Simulation summary

HSE gives tetragonal TaW2N3 (tantalum tungsten nitride) in P4/mmm, #123 an E_form of -0.53 eV per atom.
PET-OMat-S (machine-learned potential) predicts that orthorhombic Sc-Ni-Al compound Sc2NiAl in Pmm2, #25 has a bulk modulus B of 77 GPa.